According to PBEsol, Cs2GeCl5I (I4mm) (-0.75% biaxial strain in the (110) plane) has a lowest optical phonon at the zone centre (negative if imaginary) of 35.67 cm⁻¹.